When Ba2PbS3 in P-3m1 (P-3m1 order with 33% unlike pairs) is calculated with HSE06, the atomic volume is 30.7 Å^3/atom. We ran HISS on Cu6AlSn in No. 187 and found that its DOS within ~0.2 eV of EF is 0.218 states/eV per atom.